crystal; space group; method; formation energy from the elements [eV per atom]
RbMgVO4; Pnma, orthorhombic; r2SCAN meta-GGA; -2.7